DFT results

tetragonal RuIn$_3$ (space group #136) (+0.8% [110] uniaxial strain) was studied in MACE-MPA-0 (machine-learned potential), where its atomic volume equals 23 Å3/atom. Within PBEsol+DMFT, rhombohedral TiTeH$_2$ (space group #166) (with the lattice vectors of HfTeH$_2$) is found to have a largest persistent d-electron local moment in the paramagnet of 0.079 Bohr magnetons, a maximum short-time (τ = 0) d-shell moment of 1.571 Bohr magnetons and a quasiparticle mass enhancement of 1.142.